Simulation summary

formula, space group, case, functional, remark, "E(q = +3, Req of q = +2) − E(q = +3, Req of q = +3) [eV]", "Huang–Rhys factor for lattice relaxation after the charge-state change +2 → +3, evaluated in charge state +3", "accepting-mode phonon energy ħΩ for charge state +3, along the +3/+2 configuration coordinate [meV]", "E(q = +2, Req of q = +3) − E(q = +2, Req of q = +2) [eV]", "Huang–Rhys factor for lattice relaxation after the charge-state change +3 → +2, evaluated in charge state +2", "accepting-mode phonon energy ħΩ for charge state +2, along the +3/+2 configuration coordinate [meV]"
alpha-Al2O3, R-3c, "La on Al's site next to a vacancy of O, net spin 1 μB at charge +3 and 0 μB at charge +2", DD-r2SCAN, such values missed their lab check, 1.59, 24, 58, 1.74, 25, 64